{"formula": "Bi(OtBu)3 adsorbed on hydroxylated α-Al2O3(0001), with 15.3 bridging OH per nm²", "case": "coverage 0.73 per nm², intact", "xc": "HSE06-D3//r2SCAN+rVV10", "remark": "not checked against measurements", "adsorption energy (negative if bound) [eV]": -2.01}
{"formula": "cyclo[CH₂CH₂CH₂CHCH]* on Si-terminated PtSi(011) (lattice axes b < a < c)", "xc": "optB88-vdW//rev-vdW-DF2", "remark": "the same calculation in rev-vdW-DF2 missed its lab check", "adsorption energy (negative if bound) [eV]": -1.85, "formation energy (against CH4(g) and H2(g)) [eV]": 2.95}
{"formula": "atomic Cl adsorbed on Ni/Si-terminated NiSi(010) (axes b < a < c)", "xc": "r2SCAN+rVV10//rev-vdW-DF2", "remark": "the same calculation in rev-vdW-DF2 missed its lab check", "adsorption energy (negative if bound) [eV]": -3.77, "formation energy (against HCl(g) and H2(g)) [eV]": -1.50}
{"formula": "atomic Cl adsorbed on Si-terminated Mo3Si(110) precovered with 3.0 C6H6 per nm²", "case": "2.03 nm² cell", "xc": "r2SCAN+rVV10//rev-vdW-DF2", "remark": "the same calculation in rev-vdW-DF2 missed its lab check on clean surfaces", "adsorption energy (negative if bound) [eV]": -3.50}
{"formula": "atomic fluorine adsorbed on the Si-terminated (112) surface of tetragonal MoSi₂ with 16.9 preadsorbed silicon atoms per nm²", "case": "1.24 nm² cell", "xc": "optB88-vdW//rev-vdW-DF2", "remark": "the same calculation in rev-vdW-DF2 missed its lab check on clean surfaces; the surface itself rearranges; the layer rearranges into a lower form than its reference; the layer has a lower arrangement that the search missed", "adsorption energy (negative if bound) [eV]": -5.69, "change in adsorption energy from the clean surface (positive if weaker) [eV]": -0.09}
{"formula": "SiH₂Cl₂/Si(100)-(2×1)-Cl (one Cl bonded to each dimer atom)", "case": "coverage 0.85 per nm², intact", "xc": "RPA+rSE@PBEsol//r2SCAN+rVV10", "remark": "not checked against measurements", "adsorption energy (negative if bound) [eV]": -0.23}
{"formula": "SiMe3(NHSiMe3) adsorbed on fluorinated monoclinic HfO2(-111), with 18.3 F per nm²", "case": "coverage 0.76 per nm², intact", "xc": "ωB97M-V//r2SCAN+rVV10", "remark": "not checked against measurements; the surface is metastable, as it has a lower form; a bond of the surface opens", "adsorption energy (negative if bound) [eV]": -0.76}
{"formula": "c-CH₂CH₂CH₂CH₂CH₂CH₂CHCH/Ru(0001)", "xc": "RPBE//rev-vdW-DF2", "remark": "the same calculation in rev-vdW-DF2 missed its lab check", "adsorption energy (negative if bound) [eV]": -0.31, "formation energy (against CH4(g) and H2(g)) [eV]": 7.76}
{"formula": "MoCl₅ adsorbate on a clean bixbyite Y₂O₃(111) slab", "case": "coverage 0.52 per nm², intact", "xc": "HSE06-D3//r2SCAN+rVV10", "remark": "not checked against measurements; at best metastable, as a reacted form is lower in r2SCAN+rVV10", "adsorption energy (negative if bound) [eV]": -4.52}
{"formula": "Si₃H₈ on Si-precovered (16.1 nm⁻²), Si-terminated CoSi₂(111)", "case": "1.12 nm² cell", "xc": "RPBE//rev-vdW-DF2", "remark": "the same calculation in rev-vdW-DF2 missed its lab check on clean surfaces", "adsorption energy (negative if bound) [eV]": 0.28, "change in adsorption energy from the clean surface (positive if weaker) [eV]": 0.00}
{"formula": "acetylacetone (enol) adsorbed on β-Si3N4(0001) with 6.0 OH and 6.0 NH per nm²", "case": "coverage 0.67 per nm², intact", "xc": "HSE06-D3//r2SCAN+rVV10", "remark": "not checked against measurements; the surface is metastable, as it has a lower form", "adsorption energy (negative if bound) [eV]": -0.79}
{"formula": "EtNH2 adsorbed on hydroxylated anatase TiO2(001), with 4.7 terminal OH per nm²", "case": "coverage 0.78 per nm², intact", "xc": "HSE06-D3//r2SCAN+rVV10", "remark": "not checked against measurements; the real surface's reconstruction is left out; at best metastable, as a reacted form is lower in r2SCAN+rVV10", "adsorption energy (negative if bound) [eV]": -1.14}
{"formula": "atomic F adsorbed on α-cristobalite SiO2(101) with 2.4 OSiMe3 and 2.4 OH per nm²", "case": "coverage 0.61 per nm²", "xc": "HSE06-D3//r2SCAN+rVV10", "remark": "not checked against measurements; distant slab atoms move, so it may depend on the cell's size; one of several forms of this termination; at best metastable, as a reacted form is lower in r2SCAN+rVV10", "adsorption energy (negative if bound) [eV]": -0.85, "adsorption energy (against half a free F2 molecule) [eV]": -0.08}
{"formula": "PhSH adsorbed on diamond(100)-(2×1), with one H on each dimer atom", "case": "coverage 0.99 per nm², intact", "xc": "rev-vdW-DF2//r2SCAN+rVV10", "remark": "not checked against measurements", "adsorption energy (negative if bound) [eV]": -0.45}
{"formula": "pyridine adsorbed on AlN(0001), with NH2 on three in four of the top Al atoms and NH3 on the rest", "case": "coverage 1.00 per nm², intact", "xc": "RPBE-D3//r2SCAN+rVV10", "remark": "not checked against measurements; the slab has an unscreened polarization field", "adsorption energy (negative if bound) [eV]": -0.53}
{"formula": "SiCl₂ on the Si-terminated IrSi(011) surface (axes b < a < c)", "xc": "optB88-vdW//rev-vdW-DF2", "remark": "the same calculation in rev-vdW-DF2 missed its lab check; some starts fell apart, so it may be short-lived", "adsorption energy (negative if bound) [eV]": -2.96, "formation energy (against HCl(g), SiH4(g) and H2(g)) [eV]": -3.22}
{"formula": "adsorbed WCl₆ on the NH-terminated TiN(111) surface, with NH groups occupying all of the next N positions", "case": "coverage 1.08 per nm², intact", "xc": "rev-vdW-DF2", "remark": "not checked against measurements; an idealized termination", "adsorption energy (negative if bound) [eV]": -1.76}
{"formula": "AlMe3 adsorbed on bare GaAs(110)", "case": "coverage 0.74 per nm², intact", "xc": "ωB97M-V//r2SCAN+rVV10", "remark": "the same calculation in r2SCAN+rVV10 missed its lab check; counts from the monomer, though the vapour can be largely dimers", "adsorption energy (negative if bound) [eV]": -1.22}
{"formula": "CH3 adsorbed on bare C54-TiSi2(001)", "case": "coverage 0.64 per nm², intact", "xc": "r2SCAN+rVV10", "remark": "not checked against measurements; the thin slab distorts; the surface is metastable, as it has a lower form", "adsorption energy (negative if bound) [eV]": -2.20}
{"formula": "adsorbed GaCl₃ on a bare β-Ga₂O₃ (010) surface", "case": "coverage 0.73 per nm², intact", "xc": "rev-vdW-DF2//r2SCAN+rVV10", "remark": "not checked against measurements; counts from the monomer, though the vapour can be largely dimers; the surface is metastable, as it has a lower form; at best metastable, as a reacted form is lower in r2SCAN+rVV10", "adsorption energy (negative if bound) [eV]": -2.40}
{"formula": "adsorbed CH₃CH₂CHCH₂ on Ir(211)", "xc": "r2SCAN+rVV10//rev-vdW-DF2", "remark": "the same calculation in rev-vdW-DF2 missed its lab check", "adsorption energy (negative if bound) [eV]": -2.44, "formation energy (against CH4(g) and H2(g)) [eV]": 1.45}
{"formula": "RuO₄ on the bare Cu₂O(111) surface", "case": "coverage 0.81 per nm², intact", "xc": "rev-vdW-DF2//r2SCAN+rVV10", "remark": "not checked against measurements; partly dissociated, with a bond stretched by over 18%; a bond of the surface opens", "adsorption energy (negative if bound) [eV]": -1.38}
{"formula": "SiClI3 adsorbed on Si-terminated MnP-type RhSi(011) (axes b < a < c)", "xc": "rev-vdW-DF2", "remark": "this method missed its lab check; some starts fell apart, so it may be short-lived", "adsorption energy (negative if bound) [eV]": -0.95, "formation energy (against HCl(g), SiH4(g), HI(g) and H2(g)) [eV]": -3.71}
{"formula": "atomic Cl adsorbed on GaN(10-10), with one OH on each top Ga and one H on each top N", "case": "coverage 1.01 per nm²", "xc": "ωB97M-V//r2SCAN+rVV10", "remark": "not checked against measurements", "adsorption energy (negative if bound) [eV]": -0.62, "adsorption energy (against half a free Cl2 molecule) [eV]": 0.64}